DFT results

amorphous SiO2 with 4.1 OH/nm², Mo(CO)6 adsorbed on a full inhibitor layer of CF3COOH (bound by CF3COOH + OH* → C2O2F3* + H2O; 3.4 per nm²), in-plane cell area 1.45 nm²; transition-state theory on ωB97M-V//r2SCAN+rVV10 (remark: not checked against measurements; one patch of a glass that a learned potential made; the slab has a lower form; with estimated vibrations); Arrhenius activation energy of molecular desorption at 250 °C 0.51 eV; log10 k_des (k_des in s⁻¹) for desorption of the intact molecule at 150 °C 10.3; log10 k_des (k_des in s⁻¹) for desorption of the intact molecule at 250 °C 11.5; log10 k_des (k_des in s⁻¹) for desorption of the intact molecule at 350 °C 12.3